Simulation summary

crystal, symmetry, case, theory, remark, surface energy [J/m²]
Sc4Se3SCl4(102), "P2_1/m, #11", -, r²SCAN+D4, -, 0.16
LiCu2Se2(100), "P-42_1m, #113", -, r2SCAN, -, 0.49
BaAl2O4(10-10), "P6_322, #182", -, r²SCAN+rVV10, -, 1.49
AcBiO2Te(110), "I4mm, #107", -, r²SCAN+rVV10, -, 0.95
LiAgGa2O4(012), "Pc, #7", -, r2SCAN, -, 1.20
Rh3Bi4(31-1), "C2/m, #12", -, r2SCAN, -, 0.63
SrHgCd2GeS6, Cc, (20-1) surface, r2SCAN, -, 0.42
Ni7Pd, Fm-3m, (110) surface, r2SCAN, -, 2.26
Cu3Ge2Nb2O12, C2/m, (001) surface, r²SCAN+U, may be polar, 1.27
CoCu2Ga7(103), "P4/mnc, #128", spin polarisation off, r2SCAN, perhaps lowered by a distortion, 0.83
MgCdZn3O5(130), "Pna2_1, #33", -, r2SCAN, -, 1.14
BeZnP4(001), "P4_1, #76", -, r2SCAN, -, 0.71
Sr5V3O12I(11-22), "P6_3/m, #176", -, r2SCAN, perhaps lowered by a distortion, 0.63
SrAgAsO4(021), "Cmcm, #63", -, r2SCAN, -, 0.62
CuSc3SiS7(10-11), "P6_3, #173", -, r2SCAN, perhaps lowered by a distortion, 0.58
Nd7Sc8ThO24, Pm, (011) surface, r2SCAN, -, 1.22
Li3MgNbO5(10-1), "P-1, #2", -, r2SCAN, -, 1.07
NbIr, P4/mmm, (201) surface, r2SCAN, -, 2.72
Hf6N(311), "Pmma, #51", -, r2SCAN, -, 2.09
VO2F(110), "C2/c, #15", -, r²SCAN+U+rVV10, -, 0.35
BaLa2O4, Fd-3m, (100) surface, r²SCAN+rVV10, -, 0.97
La2NS, R-3m, (01-18) surface, r2SCAN, -, 0.59
K5Pa4Ir12Si12, Cmmm, (010) surface, r²SCAN+rVV10, -, 0.11
Pb5La2S8(11-1), "C2/m, #12", -, r²SCAN+rVV10, -, 0.41
LuSnF7(112), "P2_1/c, #14", -, r2SCAN, -, 0.82
Ti4WC4N(10-12), "P6_3/mmc, #194", -, r2SCAN, perhaps lowered by a distortion, 2.67
CdIn3GeN5, P21, (10-2) surface, r2SCAN, -, 1.38
ZrNiSn(10-11), "P-62m, #189", spin polarisation off, r2SCAN, -, 1.52
AlBPN, R3m, (01-12) surface, r²SCAN+rVV10, -, 1.99
Ir6CuBeGa4, P4mm, (001) surface, r2SCAN, -, 2.07
Co4Sc3Cr2V3O16(100), "P2_1, #4", -, r2SCAN, -, 1.30
TiNbAl2, Cmmm, (110) surface, r2SCAN, -, 1.92